Simulation summary

Q: What does DFT (PBEsol) give for the Co-Cu-Al compound Co3Cu3Al2 (space group Amm2) (-0.75% (001) biaxial strain)?
A: The DOS within ~0.2 eV of E_F is 0.916 states/eV per atom, the DOS spin polarization near E_F is -48.54 %, the maximum local spin moment is 0.840 Bohr magnetons, the E_strain is 1.311 meV atom⁻¹ and the direction-averaged in-plane stress σ_ip (positive for tension) is -2.328 GPa.

Q: What does DFT-LDA give for In4N2AsSb (space group Pmm2)?
A: The calculated band-gap energy is 0.00 eV.